Calculated properties

Within DFT-r2SCAN, intermetallic Hf5Fe4Zn in #123 is found to have a bare plasma frequency ω_pl of 3.38 eV, a v_F,rms of 3.92 ×10⁵ m/s, a resistivity–mean free path product (ρλ) of 18.0 ×10⁻¹⁶ Ω m², a minimum unscreened plasma frequency of 1.84 eV, a highest plasma frequency ω_p in any direction of 3.93 eV and a ρλ product along the best axis of 13.6 ×10⁻¹⁶ Ω m².
Within DFT-r2SCAN, intermetallic HfMoFe4 in #216 is found to have a bare plasma frequency ω_pl of 3.19 eV, a v_F,rms of 2.53 ×10⁵ m/s, a resistivity–mean free path product (ρλ) of 13.4 ×10⁻¹⁶ Ω m² and a degree of spin polarization of the current of 7 %.
intermetallic Ba3Mg7Sn4 in #12 was studied in DFT-r2SCAN, where its bare plasma frequency ω_pl equals 2.01 eV, its v_F,rms equals 3.74 ×10⁵ m/s, its resistivity–mean free path product (ρλ) equals 49.4 ×10⁻¹⁶ Ω m², its minimum unscreened plasma frequency equals 1.52 eV, its highest plasma frequency ω_p in any direction equals 2.38 eV and its ρλ product along the best axis equals 38.4 ×10⁻¹⁶ Ω m².
intermetallic Y6PtAg5 in #65 was studied in DFT-r2SCAN, where its bare plasma frequency ω_pl equals 4.28 eV, its v_F,rms equals 5.32 ×10⁵ m/s, its resistivity–mean free path product (ρλ) equals 15.0 ×10⁻¹⁶ Ω m², its minimum unscreened plasma frequency equals 4.14 eV, its highest plasma frequency ω_p in any direction equals 4.44 eV and its ρλ product along the best axis equals 14.4 ×10⁻¹⁶ Ω m².
Within DFT-r2SCAN, intermetallic CaPt2Sn in #194 is found to have a bare plasma frequency ω_pl of 5.66 eV, a v_F,rms of 6.79 ×10⁵ m/s, a resistivity–mean free path product (ρλ) of 11.6 ×10⁻¹⁶ Ω m², a minimum unscreened plasma frequency of 4.48 eV, a highest plasma frequency ω_p in any direction of 6.16 eV and a ρλ product along the best axis of 10.1 ×10⁻¹⁶ Ω m².
Within DFT-r2SCAN, the zirconium aluminum silicide Zr4AlSi in #97 is found to have a bare plasma frequency ω_pl of 3.32 eV, a v_F,rms of 3.34 ×10⁵ m/s, a resistivity–mean free path product (ρλ) of 15.6 ×10⁻¹⁶ Ω m², a minimum unscreened plasma frequency of 3.24 eV, a highest plasma frequency ω_p in any direction of 3.48 eV and a ρλ product along the best axis of 14.9 ×10⁻¹⁶ Ω m².
Within DFT-r2SCAN, intermetallic Ti2W in #11 is found to have a bare plasma frequency ω_pl of 2.52 eV, a v_F,rms of 1.83 ×10⁵ m/s, a resistivity–mean free path product (ρλ) of 16.1 ×10⁻¹⁶ Ω m², a minimum unscreened plasma frequency of 2.45 eV, a highest plasma frequency ω_p in any direction of 2.57 eV and a ρλ product along the best axis of 15.4 ×10⁻¹⁶ Ω m².
intermetallic SrAu6In2Al2 in #12 was studied in DFT-r2SCAN, where its bare plasma frequency ω_pl equals 5.32 eV, its v_F,rms equals 8.17 ×10⁵ m/s, its resistivity–mean free path product (ρλ) equals 15.5 ×10⁻¹⁶ Ω m², its minimum unscreened plasma frequency equals 4.29 eV, its highest plasma frequency ω_p in any direction equals 6.38 eV and its ρλ product along the best axis equals 11.7 ×10⁻¹⁶ Ω m².
Within DFT-r2SCAN, intermetallic Sc3MgGa2 in #123 is found to have a bare plasma frequency ω_pl of 2.72 eV, a v_F,rms of 3.16 ×10⁵ m/s, a resistivity–mean free path product (ρλ) of 22.7 ×10⁻¹⁶ Ω m², a minimum unscreened plasma frequency of 2.13 eV, a highest plasma frequency ω_p in any direction of 2.97 eV and a ρλ product along the best axis of 18.6 ×10⁻¹⁶ Ω m².
Within DFT-r2SCAN, intermetallic CaAu8 in #139 is found to have a bare plasma frequency ω_pl of 5.99 eV, a v_F,rms of 8.70 ×10⁵ m/s, a resistivity–mean free path product (ρλ) of 13.0 ×10⁻¹⁶ Ω m², a minimum unscreened plasma frequency of 5.65 eV, a highest plasma frequency ω_p in any direction of 6.60 eV and a ρλ product along the best axis of 11.3 ×10⁻¹⁶ Ω m².
Within DFT-r2SCAN, Nb9Te2S3 in #11 is found to have a bare plasma frequency ω_pl of 1.89 eV, a v_F,rms of 2.36 ×10⁵ m/s, a resistivity–mean free path product (ρλ) of 34.6 ×10⁻¹⁶ Ω m², a minimum unscreened plasma frequency of 1.44 eV, a highest plasma frequency ω_p in any direction of 2.18 eV and a ρλ product along the best axis of 26.7 ×10⁻¹⁶ Ω m².
the indium niobium sulfide InNb6S8 in #147 was studied in DFT-r2SCAN, where its bare plasma frequency ω_pl equals 2.60 eV, its v_F,rms equals 5.04 ×10⁵ m/s, its resistivity–mean free path product (ρλ) equals 38.7 ×10⁻¹⁶ Ω m², its minimum unscreened plasma frequency equals 0.56 eV, its highest plasma frequency ω_p in any direction equals 4.43 eV and its ρλ product along the best axis equals 13.4 ×10⁻¹⁶ Ω m².